Simulation summary

AuBe [P2_13] by DFT (PBEsol) → lattice parameter a 4.658 Å [experiment: a = 4.67 Å (β, FeSi type (B20))]
ordered PtGe0.5Si0.5 [Pm] by DFT (r2SCAN) → lattice parameter a 8.320 Å, b lattice parameter 3.644 Å, length of lattice vector c 8.331 Å
CoFe [Imma] by DFT (PBEsol) → lattice parameter a 2.792 Å, b lattice parameter 3.949 Å, length of lattice vector c 7.937 Å, D_calc 8.711 g/cm^3, average distance from each atom to its closest neighbor 2.414 Å, shortest interatomic distance 2.414 Å [experiment: CoFe (wairauite, Pm-3m): density = 8.23 g/cm³ (calculated from X-ray cell)]
Ga2NP [R3m] by DFT (PBEsol) → lattice parameter a 3.510 Å, length of lattice vector c 17.48 Å